Q: What does HSE06 give for an O vacancy close to the o-HfO₂(100)/a-SiO₂ heterointerface (1.8 Å into the orthorhombic HfO2 from interface 2, at a site bonded to 3 Hf) (remark: one site in one model; a metastable level; not converged with the cell's size; this method missed its lab check)?
A: The Fermi energy, from the orthorhombic HfO₂ VBM, at which charge states 0 and -1 are equally stable is 5.20 eV, the depth of the (0/-1) trap level below the conduction band edge of orthorhombic HfO₂ is 0.83 eV, the 0/-1 trap level above the valence band edge of amorphous SiO₂ is 5.62 eV, the trap depth below the conduction band of amorphous SiO₂, 0/-1 transition is 1.85 eV, the Fermi energy, from the orthorhombic HfO₂ VBM, at which charge states -1 and -2 are equally stable is 5.05 eV and the depth of the (-1/-2) trap level below the conduction band edge of orthorhombic HfO₂ is 0.98 eV.